Calculated properties

| formula | symmetry | system | functional | remark | result | measured |
|---|---|---|---|---|---|---|
| Mn interstitial in a-HfSiO4 | - | mean of per-cell minimum-energy sites | HSE06 on r²SCAN geometries | not checked against measurements; a learned potential made the glass | (3+/2+) level relative to the valence band maximum 1.06 eV; (2+/0) level relative to the valence band maximum 4.20 eV | - |
| zinc-blende GaP | F-43m | interstitial Pt | r²SCAN with HSE06 band edges | a lower state may be missing; spin-orbit coupling matters here, and is left out; less sure for a partly filled d or f shell; a charge may not be stable | (2+/+) level relative to the valence band maximum 0.14 eV; (2+/+) level's depth below the conduction band minimum 2.12 eV | - |
| diamond cubic silicon | - | point defect C_i, spin state with total moment 0 μB for defect charge 0 and 1 μB for defect charge -1 | HISS | this method missed its lab check | (0/-) level relative to the valence band maximum 1.26 eV; (0/-) level's depth below the conduction band minimum 0.16 eV | Si (Fd-3m): defect level above the valence band = 1 eV (for C, acceptor (0/-), interstitial), defect level below the conduction band = 0.1 eV (for C, acceptor, interstitial carbon (split-interstitial)) |
| 4H-silicon carbide | P63mc | Ga_Si-Va_C associate, lowest formation energy configuration for each q | r²SCAN | not checked against measurements | (0/-) level relative to the valence band maximum 2.16 eV; d(E_T − E_V)/dp, 0/-1 level -3 meV/GPa; ∂(E_CBM − ε(0/-1))/∂P 5 meV/GPa | - |
| ordered Mg0.25Zn0.75Se | P-43m | point defect Sn_Se, ordered alloy | HSE | a charge may not be stable; the host's gap may be too narrow | (3+/2+) level relative to the valence band maximum 0.79 eV; (3+/2+) level's depth below the conduction band minimum 1.85 eV; (2+/+) level relative to the valence band maximum 0.92 eV; (2+/+) level's depth below the conduction band minimum 1.72 eV; (+/0) level relative to the valence band maximum 1.16 eV; (+/0) level's depth below the conduction band minimum 1.48 eV | - |
| GaAlSb2 | P-4m2 | Ir on Ga's site, an ordered alloy | G0W0 from r²SCAN + r²SCAN+rVV10 relaxation energies | spin-orbit coupling matters here, and is left out; less sure for a partly filled d or f shell; a lower state may be missing; not converged with the cell's size; not checked against measurements | (+/0) level relative to the valence band maximum 0.46 eV; (0/-) level relative to the valence band maximum 0.83 eV | - |
| alpha-Al2O3 | R-3c | Hf on Al's site next to interstitial H, net spin 1 μB at charge -1 and 0 μB at charge -2, in a metastable form at charge -1 | HSE | - | (-/2-) level relative to the valence band maximum 6.85 eV; (-/2-) level's depth below the conduction band minimum 1.26 eV | - |
| beta-Si3N4 | P63/m | C on Si's site next to a vacancy of N, on the N site with 3 Si neighbours at a mean 1.74 Å, net spin 1 μB at charge -2 and 0 μB at charge -3, in a metastable form at charge -3 | HISS | the same atoms are lower as another defect; this method missed its lab check | (2-/3-) level relative to the valence band maximum 6.37 eV; (2-/3-) level's depth below the conduction band minimum 0.26 eV | - |
| an extra Ni atom in amorphous GeS2 | - | mean over cells' lowest sites | r²SCAN+rVV10 on r²SCAN geometries | not checked against measurements; a learned potential made the glass; the guest binds to a flaw of the glass in some cells | (0/-) level relative to the valence band maximum 1.23 eV | - |
| monoclinic zirconium oxide | - | point defect Sn_Zr, spin state with total moment 1 μB for defect charge -1 and 0 μB for defect charge -2 | DD-r²SCAN | one charge is never the lowest (negative U) | (-/2-) level relative to the valence band maximum 4.61 eV; (-/2-) level's depth below the conduction band minimum 1.40 eV | - |
| ordered In0.25Al0.75As | P-43m | point defect Li_In, ordered alloy | G0W0 from r²SCAN + r²SCAN relaxation energies | not converged with the cell's size; not checked against measurements | (-/2-) level relative to the valence band maximum 0.62 eV | - |
| wurtzite AlN | P63mc | Cr on Al's site, net spin 2 μB at charge +1 and 3 μB at charge 0 | r²SCAN | this method missed its lab check | (+/0) level relative to the valence band maximum 2.24 eV; (+/0) level's depth below the conduction band minimum 2.67 eV | - |
| hafnon (hafnium orthosilicate) | - | Y_Hf-H_i associate, lowest formation energy configuration for each q | HSE | the pair may not be bound; not checked against measurements | (0/2-) level relative to the valence band maximum 5.14 eV; d(E_T − E_V)/dp, 0/-2 level 8 meV/GPa; ∂(E_CBM − ε(0/-2))/∂P 17 meV/GPa | - |
| ordered In0.25Al0.75P | P-43m | point defect H_i, ordered alloy | G0W0 from r²SCAN + r²SCAN relaxation energies | a lower state may be missing; the host's gap may be too narrow; not converged with the cell's size; not checked against measurements | (+/-) level relative to the valence band maximum 1.47 eV | - |
| ordered In0.5Al0.5P | P-4m2 | point defect Ru_i | HSE | a lower state may be missing; less sure for a partly filled d or f shell; this method missed its lab check | (2+/+) level relative to the valence band maximum 0.53 eV; (2+/+) level's depth below the conduction band minimum 1.74 eV; (+/0) level relative to the valence band maximum 1.06 eV; (+/0) level's depth below the conduction band minimum 1.21 eV | - |
| wurtzite GaN | P63mc | Si on Ga's site next to interstitial N, in its lowest form at each charge | HSE | the pair may not be bound; not checked against measurements | (2+/+) level relative to the valence band maximum 1.02 eV; d(E_T − E_V)/dp, +2/+1 level -12 meV/GPa; ∂(E_CBM − ε(+2/+1))/∂P 50 meV/GPa | - |
| alpha-AlF3 | R-3c | interstitial O | DD-RSH-CAM | a lower state may be missing; the guest may have taken a host atom's site; a charge may not be stable; the host's gap may be too wide; this method missed its lab check | (-/2-) level relative to the valence band maximum 9.70 eV; (-/2-) level's depth below the conduction band minimum 5.83 eV | - |
| B1 lead(II) selenide | - | point defect Al_Pb | DD-RSH-CAM + a hydrogenic model with r²SCAN's band mass | spin-orbit coupling matters here, and is left out; this method missed its lab check | (+/0) level relative to the valence band maximum 0.54 eV; (+/0) level's depth below the conduction band minimum 0.00 eV | - |
| ferroelectric LiNbO3 | R3c | Pb on Li's site | r²SCAN with HSE06 band edges | spin-orbit coupling matters here, and is left out; the host's gap is unsure | (3+/+) level relative to the valence band maximum 2.65 eV; (3+/+) level's depth below the conduction band minimum 2.38 eV | - |
| Pt interstitial in a-Si3N4 | - | mean of per-cell minimum-energy sites | r²SCAN | not checked against measurements; a learned potential made the glass; the guest binds to a flaw of the glass in some cells | (2+/0) level relative to the valence band maximum 0.62 eV | - |
| zinc-blende CdTe | F-43m | interstitial Li | DD-RSH-CAM + a hydrogenic model with r²SCAN's band mass | a lower state may be missing; spin-orbit coupling matters here, and is left out; this method missed its lab check | (+/0) level relative to the valence band maximum 1.95 eV; (+/0) level's depth below the conduction band minimum 0.01 eV | CdTe (F-43m): defect level below the conduction band = 13.9 meV (for Li, donor, interstitial) |
| Ca on W's site in free-standing monolayer 2H-WS2 | - | - | r²SCAN+rVV10 | such values missed their lab check | (0/-) level relative to the valence band maximum 0.93 eV; (0/-) level's depth below the conduction band minimum 1.04 eV; charge-state transition energy E(0/-1) on the absolute vacuum scale -5.02 eV; (-/2-) level relative to the valence band maximum 1.89 eV; (-/2-) level's depth below the conduction band minimum 0.08 eV; charge-state transition energy E(-1/-2) on the absolute vacuum scale -4.06 eV | - |
| zircon-type ZrSiO4 | - | point defect Pd_Si | r²SCAN with HSE06 band edges | less sure for a partly filled d or f shell; the carriers may be the host's own; a charge may not be stable; the host's gap may be too narrow | (2+/+) level relative to the valence band maximum 0.38 eV; (2+/+) level's depth below the conduction band minimum 6.07 eV | - |
| amorphous silicon oxycarbide with 9% C and without H, containing one interstitial Ag atom | - | mean of per-cell minimum-energy sites | PBEsol on r²SCAN geometries | not checked against measurements; the glass is a bond-switching model | (+/-) level relative to the valence band maximum 2.83 eV | - |